DFT results

We ran ωB97M-V/SMD//B3LYP-D4 with no outer waters on [MoO₂(C₂HO₄)₂(C₂O₄)]²⁻(aq) (distorted octahedral, singlet, ligand bound by 4 carboxyl O, protonated at carboxyl O ×2; ligand, in any protonation state: oxalate) and found that its minimum WBI of the Mo–O bonds to the ligand's carboxyl donor atoms is 0.24, its highest Mo–O(carboxyl) Wiberg bond order is 0.50, its lowest Mo–oxo Wiberg bond index is 1.78 and its highest Wiberg bond index between molybdenum and an oxo oxygen is 1.82.